Simulation summary

formula & case & method & remark & log10 of k in 1/s for the activated step at a temperature of 400 °C & log10 of k in 1/s for the activated step at a temperature of 600 °C & log10 of k in 1/s for the activated step at a temperature of 800 °C & log10 of k in 1/s for the activated step at a temperature of 1000 °C \\
\hline
otherwise clean Si(001)-(2×1) surface & reaction AsH2* → AsH* + H* (decomposition of an adsorbed fragment; the group's H moves to a surface Si atom that is bonded to its site, and its As atom bonds to a surface Si atom that is bonded to its site) at neighbouring atoms of two dimers in one row (Si-AsH2 and Si-H), 2.36 nm² supercell & transition-state theory on HSE06-D3(BJ)//r2SCAN+rVV10 & r2SCAN+rVV10 missed its lab check on barriers; a state with two lone dangling bonds may have a lower, spin-polarized form; the reference surface isn't in its lowest form & 8.9 & 9.7 & 10.2 & 10.5 \\
otherwise clean Si(001)-2×1, with one Ge atom in the nearest like top site that isn't bonded to the site & reaction SiH3* → SiH2* + H* (decomposition of an adsorbed fragment; the group's H moves to a surface Si atom that is three or more bonds from its site, and its Si atom bonds to a surface Ge atom that is two bonds from its site) at the two atoms of one dimer (Si-SiH3 and Si-H), 2.36 nm² cell & transition-state theory on RPBE//r2SCAN+rVV10 & r2SCAN+rVV10 missed its lab check on barriers; a spin crossing wasn't calculated; a structure isn't fully relaxed & 4.6 & 6.5 & 7.6 & 8.4 \\